DFT results

DFT-r2SCAN predicts that LiTiPb2O6 [I4/m] has an electronic DOS in a window of about ±0.2 eV centered on the Fermi energy of 0.301 states/eV per atom.
N12 gives V3Zn2 [I4/mmm] (+0.5% uniaxial strain along [110]) an electronic DOS in a window of about ±0.2 eV centered on the Fermi energy of 0.842 states/eV per atom, a strain energy of -0.027 meV atom⁻¹ and a uniaxial stress (+ tensile, − compressive) of -0.214 GPa.